DFT results

## gas-phase reaction Rh(CH2CHCHCH2)Cp → Rh(CH2CHCHCH)Cp + H
rev-vdW-DF2//PBE0-D3(BJ) results
remark: not checked against measurements
ΔH_rxn at 298 K: 395.0 kJ/mol

## gas-phase reaction Hf(N(CH3)2)3Cp → HfH(N(CH3)2)2Cp + CH3NCH2
PBE0-D3(BJ) results
remark: not checked against measurements
ΔH_rxn at 298 K: 188.3 kJ/mol
ΔrS at 298 K, 1 bar: 171 J/(mol K)

## gas-phase reaction SiH3OCH3 → SiH2OCH3 + H
RPBE//PBE0-D3(BJ) results
remark: not checked against measurements
ΔH_rxn at 298 K: 352.1 kJ/mol

## gas-phase reaction GeCl3(OMe) → GeHCl3 + HCHO
ωB97M(2)//PBE0-D3(BJ) results
remark: not checked against measurements
heat of reaction at 298 K (ΔH, negative if exothermic): 123.5 kJ/mol

## gas-phase ligand exchange between Pt(CH₃)₂(CO)₂ and BH₃ to form PtH(CH₃)(CO)₂ and BH₂CH₃
PW6B95-D3(BJ)//ωB97X-D3(BJ) results
remark: not checked against measurements
heat of reaction ΔH at 298 K: -58.6 kJ/mol

## gas-phase reaction AsH2(NEtMe) → AsH2(NHMe) + C2H4
ωB97M-V//PBE0-D3(BJ) results
remark: not checked against measurements
heat of reaction at 298 K (ΔH, negative if exothermic): 77.5 kJ/mol
ΔG_rxn at 298 K and 1 bar: 29 kJ/mol
ΔG_rxn at 500 K and 1 bar: -4 kJ/mol
ΔG_rxn at 700 K and 1 bar: -38 kJ/mol

## the gas-phase reaction Ge(OMe)4 + NH3 → Ge(NH2)(OMe)3 + MeOH
r²SCAN-D4//PBE0-D3(BJ) results
remark: not checked against measurements
heat of reaction at 298 K (ΔH, negative if exothermic): 24.3 kJ/mol

## the gas-phase insertion SiH(CH3)3 + SiH2 → CH3SiH2SiH(CH3)CH3
PW6B95-D3(BJ)//ωB97X-D3(BJ) results
heat of reaction ΔH at 298 K: -223.2 kJ/mol

## gas-phase reaction Te(OiPr)2 → Te(OH)(OiPr) + propene
ωB97M-V//PBE0-D3(BJ) results
remark: not checked against measurements
heat of reaction at 298 K (ΔH, negative if exothermic): 69.5 kJ/mol
ΔG_rxn at 298 K and 1 bar: 12 kJ/mol
ΔG_rxn at 500 K and 1 bar: -28 kJ/mol
ΔG_rxn at 700 K and 1 bar: -69 kJ/mol

## gas-phase reaction GaH2(vinyl) → GaH3 + C2H2
CCSD(T)//PBE0-D3(BJ) results
remark: not checked against measurements
heat of reaction at 298 K (ΔH, negative if exothermic): 169.0 kJ/mol

## the gas-phase reaction GaMe2(O2CH) → GaHMe2 + CO2
ωB97M-V//PBE0-D3(BJ) results
remark: not checked against measurements
heat of reaction at 298 K (ΔH, negative if exothermic): 113.4 kJ/mol
ΔG_rxn at 298 K and 1 bar: 68 kJ/mol
ΔG_rxn at 500 K and 1 bar: 37 kJ/mol
ΔG_rxn at 700 K and 1 bar: 5 kJ/mol

## the gas-phase reaction Pt(CH3)2(CO)2 → Pt(CO)2 + C2H6
RPBE//PBE0-D3(BJ) results
remark: not checked against measurements
ΔH_rxn at 298 K: -45.6 kJ/mol

## gas-phase ligand exchange Ru(Me-amd)2(CO)2 + Si2H6 → RuH(Me-amd)(CO)2 + CH3NC(CH3)N(CH3)SiH2SiH3, Me-amd: N,N'-dimethylacetamidinate
ωB97M-V//ωB97X-D3(BJ) (ωB97X-V for some structures) results
remark: not checked against measurements
heat of reaction ΔH at 298 K: 6.2 kJ/mol
Gibbs free energy of reaction at 100 °C and 1 bar: -4.6 kJ/mol
Gibbs free energy of reaction at 200 °C and 1 bar: -8.3 kJ/mol
Gibbs free energy of reaction at 300 °C and 1 bar: -12.2 kJ/mol
Gibbs free energy of reaction at 400 °C and 1 bar: -16.2 kJ/mol

## gas-phase reaction Al(N(CH3)2)2F → Al(N(CH3)2)(CH3N)F + CH3
RPBE//PBE0-D3(BJ) results
remark: not checked against measurements
ΔH_rxn at 298 K: 315.1 kJ/mol

## gas-phase protolysis IrCp(CO)2 + HCOOH → Ir(HCOO)(CO)2 + CpH
PW6B95-D3(BJ)//ωB97X-D3(BJ) results
remark: the same calculation in ωB97M-V missed its lab check on transition metals' reaction enthalpies
heat of reaction ΔH at 298 K: 68.1 kJ/mol

## gas-phase reaction Sn(NMe2)4 → SnH(NMe2)3 + MeN=CH2
CCSD(T)//PBE0-D3(BJ) results
remark: not checked against measurements
heat of reaction at 298 K (ΔH, negative if exothermic): 97.2 kJ/mol